DFT results

- wurtzite AlN (P63mc), B on Al's site next to C on N's site, in its lowest form at each charge: DD-r2SCAN (remark: not checked against measurements) lowest principal value of the force dipole tensor at defect charge q = +2, Fermi level at the top of the valence band (positive when it dilates the crystal) -15.3 eV, second-largest principal value of the elastic dipole tensor P_ij at q = +2 with the Fermi level at the valence band edge (positive sign for expansion) -10.4 eV, highest elastic dipole principal value for the defect with charge +2, Fermi level at the top of the valence band (expansion positive) 19.9 eV
- InGaZnO4 (P2/m), Tc dopant on a Ga site, cation-ordered structure, lowest-energy configuration for each charge state: HSE (remark: the supercell may bias an open shell's anisotropy; not checked against measurements) lowest principal value of the force dipole tensor at defect charge q = +1, Fermi level at the top of the valence band (positive when it dilates the crystal) 3.1 eV, second-largest principal value of the elastic dipole tensor P_ij at q = +1 with the Fermi level at the valence band edge (positive sign for expansion) 8.2 eV, highest elastic dipole principal value for the defect with charge +1, Fermi level at the top of the valence band (expansion positive) 10.0 eV